DFT results

Calculations on C15H7N5Se [P21] with G₀W₀@r2SCAN, before the exciton yield a theoretical fundamental gap from G0W0 without electron–hole interaction of 1.39 eV.

With G₀W₀@r2SCAN, before the exciton, we obtain for CdGaAlS4 [I-4] a theoretical fundamental gap from G0W0 without electron–hole interaction of 4.06 eV.

Calculations on C42H22O2N6S8 [P-1] with G₀W₀@r2SCAN, before the exciton yield a theoretical fundamental gap from G0W0 without electron–hole interaction of 1.90 eV.

Calculations on Be15Al4O21 [P31m] with G₀W₀@r2SCAN, before the exciton yield a theoretical fundamental gap from G0W0 without electron–hole interaction of 9.04 eV.

Calculations on LiSnPS [Pca21] with G₀W₀@r2SCAN, before the exciton yield a theoretical fundamental gap from G0W0 without electron–hole interaction of 3.02 eV.

With G₀W₀@r2SCAN, before the exciton, we obtain for SrLa2WO7 [P21/c] a theoretical fundamental gap from G0W0 without electron–hole interaction of 5.12 eV.

With G₀W₀@r2SCAN, before the exciton, we obtain for Si2O3F2 [R-3m] a theoretical fundamental gap from G0W0 without electron–hole interaction of 10.06 eV.

Calculations on MgBO2F [P21/c] with G₀W₀@r2SCAN, before the exciton yield a theoretical fundamental gap from G0W0 without electron–hole interaction of 10.80 eV.

Calculations on rutile GeO2 with G₀W₀@r2SCAN, before the exciton yield a theoretical fundamental gap from G0W0 without electron–hole interaction of 4.40 eV.

Calculations on ZnInGaS4 [I-4] with G₀W₀@r2SCAN, before the exciton yield a theoretical fundamental gap from G0W0 without electron–hole interaction of 3.40 eV.

Calculations on BaBe(BF4)F3 [P21] with G₀W₀@r2SCAN, before the exciton yield a theoretical fundamental gap from G0W0 without electron–hole interaction of 12.75 eV.

With G₀W₀@r2SCAN, before the exciton, we obtain for C28H2O10N28S4 [P-1] a theoretical fundamental gap from G0W0 without electron–hole interaction of 4.70 eV.

Calculations on Tl2Ge2S5 [C2/c] with G₀W₀@r2SCAN, before the exciton yield a theoretical fundamental gap from G0W0 without electron–hole interaction of 3.50 eV.

With G₀W₀@r2SCAN, before the exciton, we obtain for ordered Mg0.25Cd0.75Te [P-43m] a theoretical fundamental gap from G0W0 without electron–hole interaction of 2.32 eV.

Calculations on Ba2Si(BF4)2F6 [P1] with G₀W₀@r2SCAN, before the exciton yield a theoretical fundamental gap from G0W0 without electron–hole interaction of 13.05 eV.

Calculations on cubic perovskite CsMgF3 with G₀W₀@r2SCAN, before the exciton yield a theoretical fundamental gap from G0W0 without electron–hole interaction of 11.44 eV.

With G₀W₀@r2SCAN, before the exciton, we obtain for ordered Ge0.5Si0.5S2 [I-4] a theoretical fundamental gap from G0W0 without electron–hole interaction of 4.18 eV.

With G₀W₀@r2SCAN, before the exciton, we obtain for CaBe(CO3)2 [C2] a theoretical fundamental gap from G0W0 without electron–hole interaction of 8.97 eV.

With G₀W₀@r2SCAN, before the exciton, we obtain for LiLuScTaO6 [Pm] a theoretical fundamental gap from G0W0 without electron–hole interaction of 6.34 eV.

Calculations on InGaS3 [Pnnm] with G₀W₀@r2SCAN, before the exciton yield a theoretical fundamental gap from G0W0 without electron–hole interaction of 3.02 eV.

Calculations on YRhO3 [Pnma] with G₀W₀@r2SCAN, before the exciton yield a theoretical fundamental gap from G0W0 without electron–hole interaction of 2.13 eV.

With G₀W₀@r2SCAN, before the exciton, we obtain for RbSc(CO3)2 [C2/c] a theoretical fundamental gap from G0W0 without electron–hole interaction of 7.35 eV.

With G₀W₀@r2SCAN, before the exciton, we obtain for Rb4NaGeO3(NH)(NH2) [P-1] a theoretical fundamental gap from G0W0 without electron–hole interaction of 4.22 eV.

Calculations on SrSiF6 [R-3] with G₀W₀@r2SCAN, before the exciton yield a theoretical fundamental gap from G0W0 without electron–hole interaction of 12.78 eV.

Calculations on MgCdSe2 [I-42d] with G₀W₀@r2SCAN, before the exciton yield a theoretical fundamental gap from G0W0 without electron–hole interaction of 3.08 eV.

Calculations on MgAlBO4 [Pnma] with G₀W₀@r2SCAN, before the exciton yield a theoretical fundamental gap from G0W0 without electron–hole interaction of 10.03 eV.

Calculations on GaAlS3 [Pnma] with G₀W₀@r2SCAN, before the exciton yield a theoretical fundamental gap from G0W0 without electron–hole interaction of 4.46 eV.

Calculations on ZrP2S6 [P42/m] with G₀W₀@r2SCAN, before the exciton yield a theoretical fundamental gap from G0W0 without electron–hole interaction of 2.91 eV.

Calculations on RbB2F7 [C2] with G₀W₀@r2SCAN, before the exciton yield a theoretical fundamental gap from G0W0 without electron–hole interaction of 13.40 eV.

Calculations on Li3PO4 [I-42m] with G₀W₀@r2SCAN, before the exciton yield a theoretical fundamental gap from G0W0 without electron–hole interaction of 9.83 eV.

Calculations on LiSiBO4 [I-4] with G₀W₀@r2SCAN, before the exciton yield a theoretical fundamental gap from G0W0 without electron–hole interaction of 10.29 eV.

Calculations on 2H delafossite AgAlO2 with G₀W₀@r2SCAN, before the exciton yield a theoretical fundamental gap from G0W0 without electron–hole interaction of 2.94 eV.